Computed values

| Compound | Space group | System | Theory | Remark | γ_surf [J/m²] | experiment |
|---|---|---|---|---|---|---|
| In2AsP | P3m1 | (11-20) surface, 6.3 Å film | r2SCAN+rVV10 | doubtful: it includes the strain energy of another functional's geometry | 0.72 | - |
| MgCdTe2 | No. 160 | (11-20) slab, 7.0 Å thick layer | PBE | - | 0.28 | - |
| bcc Fe | No. 229 | (111) slab, 8.1 Å thick layer | PBE | doubtful: it includes the strain energy of another functional's geometry | 2.79 | Fe (Im-3m): mean surface energy 2.1 J/m² (generally measured just below the melting point) |
| MgCu2O3 | Pmmn | (010) surface, 19.0 Å film | PBE | - | 1.18 | - |
| MnP-type IrSi | - | (001) slab, 9.4 Å thick layer | PBEsol | - | 2.49 | - |
| Bi2TeSe | No. 166 | (11-20) slab, 9.4 Å thick layer | PBEsol | - | 0.34 | - |
| Li2AgGe | No. 225 | (110) slab, 6.6 Å thick layer | PBEsol | - | 0.79 | - |
| C11b WSi2 | - | (001) slab, 7.8 Å thick layer | PBEsol | - | 2.74 | - |
| MnNbAs2 | P-3m1 | (10-10) surface, 9.3 Å film | PBE | - | 1.05 | - |
| TaSiC2 | P63mc | (10-10) surface, 13.9 Å film | PBE | - | 1.50 | - |
| 2H-ZnSe | - | (10-10) slab, 10.5 Å thick layer | PET-OMat-S (machine-learned potential) | - | 0.27 | ZnSe (F-43m): surface energy 0.6 J/m² ((110) face, fracture energy, fracture experiments) |
| Co2NiSi6 | No. 164 | (10-10) slab, 13.1 Å thick layer | PBEsol | - | 2.14 | - |
| MnPdGe | P-62m | (10-10) surface, 4.0 Å film | LDA | - | 1.74 | - |
| InGaSb2 | P3m1 | (11-20) surface, 6.7 Å film | PET-OMat-S (machine-learned potential) | - | 0.34 | - |
| zinc-blende GaAs | F-43m | (110) surface, 12.1 Å film | PBEsol | - | 0.69 | surface energy 0.73 J/m² (single crystal, (110) face, indentation bend fracture) |
| orthorhombic Mo2C | - | (001) slab, 10.4 Å thick layer | PBE | - | 3.20 | - |